First-principles data

| Formula | Space group | System | Functional | Remark | Result | observed |
|---|---|---|---|---|---|---|
| TiAl4 intermetallic | C2/m, monoclinic | (1 0 0) facet, 10.9 Å thick layer | PBEsol | - | electronic DOS in a window of about ±0.2 eV centered on the Fermi energy 0.545 states/eV per atom | - |
| alpha-quartz germanium oxide | - | - | PBE | - | theoretical minimum direct energy gap 3.272 eV | band gap 6.6 eV (hexagonal, quartz type) |
| HfZrSiN4 | I2_12_12_1, orthorhombic | - | PBEsol | - | enthalpy of formation -1.43 eV atom⁻¹ | - |
| MgCd2O3 | P3m1 | (11-20) surface, 5.2 Å film | HSE06 | - | theoretical energy band gap 2.49 eV | - |
| TiMoPt2Ni2 intermetallic | Cm, monoclinic | - | MACE-MPA-0 (machine-learned potential) | without LO-TO splitting | top zone-centre optical mode 231 1/cm | - |
| Cu3Al4 intermetallic | C2/m, monoclinic | (1 0 0) facet, 17.4 Å thick layer | EAM (force field) | - | surface energy γ 1.21 J m⁻² | - |
| Cu3Ni intermetallic | Pm-3m, cubic | (1 1 1) facet, 4.1 Å thick layer | WC | doubtful: it includes the strain energy of another functional's geometry | surface energy γ 1.83 J m⁻² | - |
| MoAl5 intermetallic | P6_322, hexagonal | (10-10) facet, 12.7 Å thick layer | PBEsol | - | work function Φ 4.13 eV | - |
| Ga2TeSe | R3m | sheet, 2 layers | PBE | doubtful | E_vac − E_CBM 3.88 eV | - |
| Ta3BrCl7 | - | ultrathin sheet | PBEsol | - | enthalpy of formation -1.25 eV atom⁻¹ | - |
| MgNiH2 (magnesium nickel hydride) | P4/mmm, tetragonal | Mn_{Mg} center, 1 in every 8, with +1% equibiaxial strain parallel to (001) in the ordered crystal's frame | PBEsol | - | a-axis lattice constant 3.285 Å; lattice parameter c 3.064 Å; average distance from the dopant site to its 8 nearest neighbors 2.080 Å; relative variation of the volume per atom -1.915 % | - |
| WMoCSi | P3m1, trigonal | neutral V_{Si} center, supercell size: 36 atoms, reference: pure elements | PET-OMat-S (machine-learned potential) | - | formation energy 1.69 eV | - |
| Ni2AgSn intermetallic | Fm-3m, cubic | (1 1 0) facet, 6.5 Å thick layer | PBEsol | - | ⟨dNN⟩ 2.583 Å; film thickness measured between the outermost atomic centers 4.506 Å; minimum interatomic distance 2.517 Å | - |
| Co2NiSi6 (cobalt nickel silicide) | C2/m, monoclinic | Ge_{Si} center (next to 4 Co), 1 out of 24 | PBEsol | - | electronic DOS in a window of about ±0.4 eV centered on the Fermi energy 0.239 states/eV per atom | - |
| ordered HgS0.5Se0.5(11-20) slab | P3m1, trigonal | 4.2 Å thick layer | r²SCAN | - | ⟨dNN⟩ 2.488 Å; film thickness measured between the outermost atomic centers 2.712 Å; minimum interatomic distance 2.424 Å | - |
| ordered CdSe0.2Te0.8(0 1 0) slab | R3m, rhombohedral | 9.3 Å thick layer | PBE | - | ⟨dNN⟩ 2.761 Å; film thickness measured between the outermost atomic centers 7.550 Å; minimum interatomic distance 2.621 Å | - |
| TiSi3O8 | Immm, orthorhombic | As_{O} center (site 2 of 3), 1 out of 24 | r²SCAN+rVV10 | doubtful: it includes the strain energy of another functional's geometry | energy of substitution 10.19 eV | - |
| TiAlGa2O6 | R3 | - | SevenNet-l3i5 (machine-learned potential) | - | C44 70.92 GPa; highest zone-center phonon frequency of the computed cell 649.9 1/cm; alloy formation enthalpy from the R3 parent compounds TiAl3O6 and TiGa3O6 2.156 meV atom⁻¹ | - |
| orthorhombic MgSiN2 | Pna21 | (010) surface, 16.2 Å film | PET-OMat-S (machine-learned potential) | - | surface energy γ 1.96 J m⁻² | - |
| CuSnO2 (copper tin oxide) | P4mm, tetragonal | ultrathin sheet, thickness of 4 layers | r²SCAN+D3(BJ) | doubtful | work function Φ 5.24 eV | - |
| bcc indium | - | - | PBE | - | electronic DOS in a window of about ±0.2 eV centered on the Fermi energy 0.472 states/eV per atom; ⟨vF⟩ 14.90 10⁵ m/s | - |
| ordered Mg0.5Cd0.5Se0.75Te0.25 | P3m1, trigonal | - | PBE+D3(BJ) | - | theoretical width of the largest electronic gap close to EF 0.921 eV; theoretical highest occupied to lowest unoccupied eigenvalue gap 0.921 eV | - |
| ThPt2Si2 (thorium platinum silicide) | P4/nmm, tetragonal | (1 0 0) facet, 4.3 Å thick layer | PBEsol | - | surface energy γ 1.65 J m⁻² | - |
| ordered CrSiTe2.5S0.5 | - | ultrathin sheet | SevenNet-l3i5 (machine-learned potential) | - | enthalpy of formation -0.26 eV atom⁻¹ | - |